Calculated properties

Cu2 O4 Ti1 (P2/m, no. 10) / r2SCAN+U+rVV10 / largest atomic moment: 0.66 μB / magnetisation: 0.00 T / lead of parallel spins over the best other order: -41 meV per magnetic atom
wurtzite MnO / r2SCAN+U / largest atomic moment: 4.01 μB / magnetisation: 0.00 T / lead of parallel spins over the best other order: -139 meV per magnetic atom; vs lab value: MnO (Fm-3m): ordered moment = 4.8 μB (for Mn)
Cu1 F7 Sr1 Zn1 (C2/c, no. 15) / DFT-r2SCAN / largest atomic moment: 0.08 μB / magnetisation: 0.00 T / lead of parallel spins over the best other order: 15 meV per magnetic atom
Ag1 Fe2 Pd1 (P4/mmm, no. 123) / DFT-r2SCAN (remark: the magnetic order is undecided) / largest atomic moment: 3.18 μB / magnetisation: 1.27 T / size of the spin polarisation at Fermi level: 53 % / lead of parallel spins over the best other order: 4 meV per magnetic atom